Calculated properties

Ca<sub>3</sub>Ti<sub>2</sub>O<sub>7</sub> in Cmc2<sub>1</sub>, orthorhombic by r²SCAN => cell volume per atom 11.9 Å³/atom
Nb<sub>2</sub>W<sub>5</sub>Mo<sub>5</sub> in C2/m, monoclinic by r²SCAN => cell volume per atom 16.1 Å³/atom